Simulation summary

Calculations on an isolated slab with 6 metal-atom layers built from bulk P42/nmc Hf0.5Zr0.5O2 in the (001) orientation (indexed on a 3.6 × 3.6 × 5.2 Å cell, Hf and Zr in alternate planes, with 2 × (O added as a peroxide) on each face per 26 Å² cell) with HSE06 on r2SCAN+rVV10 geometries (remark: this method missed its lab check; the k-mesh can miss a band edge) yield an ionisation energy from the bulk band edge (mean of both faces) of 10.24 eV.